At the r²SCAN level, a neutral Cd-site vacancy (site 1 of 5) in ordered Cd0.625Zn0.375Se0.25Te0.75 (#160) (48 atoms per supercell) shows a mean outward shift of the defect site's first shell of neighbours of -0.315 Å and a largest shift of a host atom of 0.327 Å.
At the r²SCAN level, a neutral Y vacancy in MgYCu4 (F-43m) (24-atom cell) shows a mean outward shift of the defect site's first shell of neighbours of -0.080 Å and a largest shift of a host atom of 0.442 Å.
At the r²SCAN level, a neutral Hf vacancy (next to 3 Co, 1 Ni and 6 Si) in Hf3Co2NiSi3 (P3m1) (36-atom cell) shows a mean outward shift of the defect site's first shell of neighbours of -0.267 Å and a largest shift of a host atom of 0.869 Å.
At the r²SCAN level, a neutral Sc-on-La antisite in Ga2LaSc (#225) (32 atoms per supercell) shows a mean outward shift of the defect site's first shell of neighbours of -0.181 Å and a largest shift of a host atom of 0.181 Å.
At the r²SCAN level, a neutral I vacancy (site 2 of 2) in InGeI3 (Cmcm) (30-atom cell) shows a mean outward shift of the defect site's first shell of neighbours of 0.154 Å and a largest shift of a host atom of 0.287 Å.
At the r²SCAN level, a neutral As vacancy (site 5 of 5) in In8P3As5 (R3m) (48-atom cell) shows a mean outward shift of the defect site's first shell of neighbours of -0.344 Å and a largest shift of a host atom of 0.380 Å.
According to r²SCAN, a neutral Al-site vacancy (site 1 of 3) in Al3Zr (#12) (32 atoms per supercell) has a mean outward shift of the defect site's first shell of neighbours of -0.016 Å and a largest shift of a host atom of 0.048 Å.
According to r²SCAN, a neutral O-site vacancy (2-fold site) in α-FeO4S (#63) (36 atoms per supercell) has a mean outward shift of the defect site's first shell of neighbours of -0.151 Å and a largest shift of a host atom of 0.160 Å.
At the r²SCAN level, a neutral Pt-site vacancy (next to 6 Pt and 6 Rh) in Pt5Rh3 (#5) (32 atoms per supercell) shows a mean outward shift of the defect site's first shell of neighbours of -0.061 Å and a largest shift of a host atom of 0.095 Å.
According to r²SCAN, a neutral Pt-site vacancy (site 1 of 3) in Ba2Ga3Pt4Sn (#115) (30 atoms per supercell) has a mean outward shift of the defect site's first shell of neighbours of 0.027 Å and a largest shift of a host atom of 0.117 Å.
According to r²SCAN, a neutral S vacancy (next to 1 Ga and 3 In) in In5GaS8 (I-4) (28-atom cell) has a mean outward shift of the defect site's first shell of neighbours of -0.424 Å and a largest shift of a host atom of 1.030 Å.
According to r²SCAN, a neutral Mg-on-Pd antisite in Mg4Pd2Sr (#136) (28 atoms per supercell) has a mean outward shift of the defect site's first shell of neighbours of 0.174 Å and a largest shift of a host atom of 0.195 Å.